Within DFT (PBEsol), LiYOS (P4/nmm) (remark: doubtful: two programs disagree under PBEsol) is found to have a c-axis lattice thermal conductivity at 300 K of 3.829 W/mK. Within PET-MAD-S 1.6 (machine-learned potential), Ge2Si (P-3m1) (-1.5% biaxial strain in the (0001) plane) is found to have a volume of 21.4 Å3/atom. Within DFT (LDA), Ga₃BP₄ (P4̄m2) ((001)-plane biaxial strain: +1.5%) is found to have a volume of 18.0 Å3/atom. Within DFT (r2SCAN), BiGaO3 (Pcca) (-2.4% uniaxial strain along [001]) is found to have a strain-induced change in total energy of 1.793 meV per atom and a stress along the uniaxial loading direction (positive for tension) of -1.716 GPa. Within DFT (PBEsol), Zr8TaW (P-1) is found to have an enthalpy of formation of 0.07 eV/atom. Within hybrid DFT (HSE06), RbBrF2 (P63/mmc) (-1% biaxial strain in the (0001) plane) is found to have an out-of-plane strain normal to (0001) of 0.973 %. RuPdO₂ (R3̄m) was studied in DFT (PBEsol), where its enthalpy of formation equals -0.60 eV/atom. Mg2Zn3O5 (R3m) was studied in OFR2, where its CBM effective mass equals 0.23 m₀. Within hybrid DFT (HSE06), WTiMo₂Te₈ (Pmm2) is found to have a near-Fermi-level density of states (DOS, window half-width ≈ 0.4 eV) of 0.320 states/eV per atom. Within DFT (PBEsol), LaSiGe (P6/mmm) is found to have a volume of 22.2 Å3/atom. Within HSE12s, Ni2CuAl3 (P-3m1) (remark: without LO-TO splitting) is found to have a highest optical phonon frequency at Γ of 341 cm^-1. Within DFT (r2SCAN), BaSr₂Te₃ (P3̄m1) is found to have a Hill-averaged shear modulus GH of 20.61 GPa, a VRH-averaged elastic modulus E of 51.28 GPa, a C11 of 58.96 GPa, a C12 of 17.26 GPa and a C13 of 23.68 GPa. CaIn₂PbI₆ (R3) was studied in DFT (PBEsol), where its Hill-averaged shear modulus GH equals 3.87 GPa, its VRH-averaged elastic modulus E equals 10.85 GPa, its C11 equals 23.97 GPa, its C12 equals 17.98 GPa, its C13 equals 15.53 GPa and its C33 equals 19.12 GPa. Within r²SCAN+rVV10, HfNi6Al (P-6m2) is found to have an enthalpy of formation of -0.39 eV/atom. Within DFT (r2SCAN), yttrium pyrogermanate (C2/m) ((001)-plane biaxial strain: +2%) is found to have a strain-induced change in total energy of 6.188 meV per atom and a mean in-plane stress (negative in compression) of 3.477 GPa. NiPt₅Fe₂ (I4/mmm) ((001) biaxial strain, ε∥ = -3.6%, ε⊥ = 0) was studied in DFT (LDA), where its magnetic moment per atom equals 1.04 Bohr magnetons per atom.